Computed values

DFT-r2SCAN predicts that the (101) surface of NbCu2 (I4/mmm) (10.5 Å film) has an avg. NN distance r_NN of 2.528 Å, a film thickness (nucleus to nucleus) of 9.395 Å and a min. internuclear distance of 2.435 Å.

DFT-r2SCAN predicts that the TiAl5 (010) surface (Cmmm) (12.5 Å film) has an avg. NN distance r_NN of 2.760 Å, a film thickness (nucleus to nucleus) of 10.27 Å and a min. internuclear distance of 2.760 Å.

DFT-PBEsol gives a (110) thin film of ordered InP0.5Sb0.5 (about 9 Å thick, with As for the outermost P) an avg. NN distance r_NN of 2.624 Å, a vertical distance between the top and bottom atoms of 7.328 Å and a shortest interatomic distance between a substituted site and the remainder of the film of 2.596 Å.

DFT-r2SCAN predicts that the Sc4Rh2Ga (0001) surface (R-3m) (7.3 Å film) has an avg. NN distance r_NN of 2.757 Å, a film thickness (nucleus to nucleus) of 5.586 Å and a min. internuclear distance of 2.729 Å.

DFT-PBEsol predicts that the MnNi2Zn (100) surface (I4/mmm) (3.7 Å film) has an avg. NN distance r_NN of 2.431 Å, a film thickness (nucleus to nucleus) of 2.113 Å and a min. internuclear distance of 2.414 Å.

DFT-r2SCAN predicts that the (001) surface of V2Au (C2/m) (17.7 Å film) has an avg. NN distance r_NN of 2.552 Å, a film thickness (nucleus to nucleus) of 16.43 Å and a min. internuclear distance of 2.474 Å.

DFT-r2SCAN predicts that the Rb2Pd3S4 (010) surface (Fddd) (5.4 Å film) has an avg. NN distance r_NN of 2.459 Å, a film thickness (nucleus to nucleus) of 4.752 Å and a min. internuclear distance of 2.242 Å.

DFT-PBEsol predicts that the CoPtNi2 (100) surface (I4/mmm) (5.4 Å film) has an avg. NN distance r_NN of 2.497 Å, a film thickness (nucleus to nucleus) of 3.603 Å and a min. internuclear distance of 2.482 Å.

DFT-r2SCAN predicts that the (10-10) surface of CaY2Cu6 (P6/mmm) (12.5 Å film) has an avg. NN distance r_NN of 2.591 Å, a film thickness (nucleus to nucleus) of 10.50 Å and a min. internuclear distance of 2.390 Å.

DFT-r2SCAN predicts that the (11-20) surface of Zr2Mo2C3 (R3m) (4.7 Å film) has an avg. NN distance r_NN of 2.087 Å, a film thickness (nucleus to nucleus) of 3.315 Å and a min. internuclear distance of 2.010 Å.

DFT-r2SCAN gives the MnPd4 (110) surface (I4/m) (12.9 Å film) (remark: not the ground state) an avg. NN distance r_NN of 2.699 Å, a film thickness (nucleus to nucleus) of 11.92 Å and a min. internuclear distance of 2.653 Å.

DFT-r2SCAN predicts that the SrCuZn2Ga (100) surface (Imm2) (8.5 Å film) has an avg. NN distance r_NN of 2.603 Å, a film thickness (nucleus to nucleus) of 6.458 Å and a min. internuclear distance of 2.395 Å.

DFT-r2SCAN predicts that the RuRh4 (001) surface (I4/m) (5.7 Å film) has an avg. NN distance r_NN of 2.607 Å, a film thickness (nucleus to nucleus) of 3.660 Å and a min. internuclear distance of 2.591 Å.

DFT-PBEsol predicts that the In (10-11) surface (P6_3/m) (8.2 Å film) has an avg. NN distance r_NN of 3.041 Å, a film thickness (nucleus to nucleus) of 7.837 Å and a min. internuclear distance of 2.969 Å.

DFT-r2SCAN gives the ScZr3Cu4 (110) surface (P4/mmm) (11.3 Å film) an avg. NN distance r_NN of 2.690 Å, a film thickness (nucleus to nucleus) of 9.525 Å and a min. internuclear distance of 2.627 Å.

DFT-PBEsol predicts that the ZrRhAs (10-10) surface (P-62m) (11.5 Å film) (remark: doubtful: the cell's symmetry or starting geometry may have kept it from a lower structure) has an avg. NN distance r_NN of 2.562 Å, a film thickness (nucleus to nucleus) of 10.05 Å and a min. internuclear distance of 2.466 Å.

DFT-r2SCAN predicts that the (100) surface of HfPt7 (I4/mmm) (9.9 Å film) has an avg. NN distance r_NN of 2.741 Å, a film thickness (nucleus to nucleus) of 8.002 Å and a min. internuclear distance of 2.699 Å.

DFT-r2SCAN predicts that the (10-11) surface of SrOs2O6 (P-31m) (3.4 Å film) has an avg. NN distance r_NN of 1.888 Å, a film thickness (nucleus to nucleus) of 2.097 Å and a min. internuclear distance of 1.768 Å.

DFT-HSE06 predicts that the Cd2HgTe3 (010) surface (Cc) (13.8 Å film) has an avg. NN distance r_NN of 2.796 Å, a film thickness (nucleus to nucleus) of 12.02 Å and a min. internuclear distance of 2.771 Å.

DFT-r2SCAN predicts that the (010) surface of Mg5Rh6Si (Cmmm) (12.9 Å film) has an avg. NN distance r_NN of 2.550 Å, a film thickness (nucleus to nucleus) of 11.31 Å and a min. internuclear distance of 2.432 Å.

DFT-r2SCAN predicts that the CsCl-type CaPd (110) surface (7.4 Å film) has an avg. NN distance r_NN of 2.957 Å, a film thickness (nucleus to nucleus) of 5.085 Å and a min. internuclear distance of 2.871 Å.

DFT-HSE06 gives the CsCdInP2 (100) surface (C2/m) (20.5 Å film) an avg. NN distance r_NN of 2.776 Å, a film thickness (nucleus to nucleus) of 18.10 Å and a min. internuclear distance of 2.534 Å.

DFT-PBEsol predicts that the (110) surface of Ir5CoAl4 (P4/mmm) (6.3 Å film) has an avg. NN distance r_NN of 2.526 Å, a film thickness (nucleus to nucleus) of 4.476 Å and a min. internuclear distance of 2.457 Å.

DFT-r2SCAN predicts that the Ca5Pd4Ag (101) surface (P4/mmm) (13.7 Å film) has an avg. NN distance r_NN of 2.928 Å, a film thickness (nucleus to nucleus) of 12.97 Å and a min. internuclear distance of 2.793 Å.